DFT results

LuScO3 in P63cm | r2SCAN meta-GGA | total magnetic moment per atom: 0.00 μB/atom
MgSn2WO6 in R3 | HSE06 with spin-orbit coupling where it matters, averaged at 300 K, over all directions | average hole effective mass (HSE06): 0.49 mₑ
BaGa2Al2Se7 in Pmn21 | r2SCAN meta-GGA | density ρ: 4.58 g cm⁻³ | ΔE vs. competing phases: 21 meV/atom | E_coh: 3.88 eV/atom
Sc2ZrC4 in P4/mmm | r2SCAN meta-GGA | mean atomic volume: 12.0 A^3/atom
Ta3W4B2 in Cmmm, (110) surface plane | r2SCAN meta-GGA | specific surface energy: 4.03 J/m^2
TlCuO in I-4m2, temperature: 600, bands: hse06, carriers: electrons, doping: 19 | AMSET without the carriers' screening of phonons (r²SCAN's bands fitted to HSE06's, with spin-orbit coupling) | Seebeck coefficient calculated with AMSET at 600 K and an electron concentration of 10¹⁹ cm⁻³: -369 uV/K | maximum n-type power factor at 600 K (AMSET): 6.9 μW/(cm K²) | AMSET power factor at 600 K and optimal electron doping along the most favourable axis: 17.3 μW/(cm K²) | AMSET peak σS² along the most favourable axis divided by σS² along the least favourable axis at equal n-type doping and 600 K: 6.5 | maximum figure of merit zT under electron doping at 600 K using an assumed lattice thermal conductivity: 0.30
Ta2W2B in Cmcm, (111) surface | r2SCAN meta-GGA | specific surface energy: 3.28 J/m^2
Li4B3C5 in P-6m2 | r2SCAN meta-GGA | electron-phonon resistivity at 300 K: 14.2 μΩ·cm